Formula & Symmetry & System & Functional & Result \\
\hline
TiPtSe3Te & P3m1 & - & rVV10 & average DOS within approximately ±0.2 eV of the Fermi level 0.500 states/eV per atom; isotropic shear modulus μ (Hill approximation) 22.77 GPa; Hill-averaged Young's modulus 58.36 GPa; elastic constant C$_{11}$ 109.1 GPa; elastic constant C$_{12}$ 36.16 GPa; elastic constant C$_{13}$ 25.50 GPa \\
B2 AuMg & - & +1.5% biaxial strain in the (001) plane & r2SCAN+SOC & average DOS within approximately ±0.2 eV of the Fermi level 0.274 states/eV per atom; avg. Fermi velocity v$_F$ 13.44 10⁵ m/s; elastic strain energy 0.667 meV atom⁻¹; average of the two in-plane principal stresses (tension taken as positive) 0.431 GPa \\
Zr$_4$AlSn & I422, no. 97 & - & DFT (LDA) & average DOS within approximately ±0.2 eV of the Fermi level 0.800 states/eV per atom \\
AgLaY & Cmcm & - & DFT-PBEsol & average DOS within approximately ±0.2 eV of the Fermi level 0.993 states/eV per atom; isotropic shear modulus μ (Hill approximation) 24.67 GPa; Hill-averaged Young's modulus 62.88 GPa; Voigt-Reuss-Hill Poisson ratio ν$_{VRH}$ 0.274; longitudinal wave velocity of the polycrystalline aggregate 3.388 km/s; transverse elastic wave velocity in the polycrystal 1.889 km/s \\